Computed values

compound & system & method & remark & Sn 3d5/2 binding energy shift relative to the substrate peak [eV] \\
\hline
hydroxylated rutile SnO2(110) with 4.7 terminal and 4.7 bridging OH per nm² & surface Sn atom (bonded to 5 O, and to O of the adsorbate; 1.9 Å below the adsorbate-free surface's top heavy atom) beside the adsorbed product of the step OH* + HCOOH → O2CH* + H2O, adsorbate coverage of 0.78 per nm² & HSE06 ΔSCF on r2SCAN+rVV10 geometries & its lab check passed, but had no case like this; the product may have lower forms & 0.28 \\